Computed values

When Fe3NiB2 (Cmcm, no. 63) (+2% equibiaxial strain in (001)) is calculated with DFT-PBEsol, the density of states within about 0.4 eV of the Fermi energy is 0.808 states/eV per atom, the spin polarization near the Fermi level is -14.81 %, the largest single-site spin moment (m_max) is 1.903 μ_B, the E(ε) − E(0) is 9.833 meV per atom and the ⟨σ∥⟩ (tension positive) is 8.914 GPa.